Experiment gives FeF2 (P42/mnm) an ordered moment of 4 μB (for Fe, 23 K). rutile FeF2 (space group P42/mnm) was studied in PBE+U (remark: not the ground state), where its largest atomic spin magnetic moment equals 3.666 μ_B.

Within GGA-PBE, Ti₁₈Fe₅Sn₄ (space group Pm, no. 6) is found to have a largest atomic spin magnetic moment of 0.000 μ_B.

AgVTe₃O₁₂ (space group P2, no. 3) was studied in PBE+U, where its largest atomic spin magnetic moment equals 0.000 μ_B.

NaCoMnF₆ (space group P4₂nm, no. 102) was studied in r²SCAN, where its largest atomic spin magnetic moment equals 3.810 μ_B.